With r²SCAN+rVV10, we obtain for triclinic Ba(OH)I·4H2O in P-1, triclinic an elastic constant C45 of 0.1 GPa, an elastic constant C46 of 0.5 GPa and an elastic constant C56 of -0.7 GPa. With r²SCAN+rVV10, we obtain for tetragonal Ag2InGaSe4 in I-4, tetragonal an elastic constant C16 of 0.6 GPa. With DFT (r2SCAN), we obtain for rhombohedral Fe3ZnC in R-3m, rhombohedral an elastic constant C11 of 300 GPa, an elastic constant C12 of 102 GPa, an elastic constant C13 of 105 GPa, an elastic constant C33 of 233 GPa, an elastic constant C44 of 103 GPa and an elastic constant C14 of 24.4 GPa. Calculations on C16H8F4I2N4 in P-1 with r²SCAN+rVV10 yield an elastic constant C45 of -5.9 GPa, an elastic constant C46 of 12.2 GPa and an elastic constant C56 of -12.0 GPa.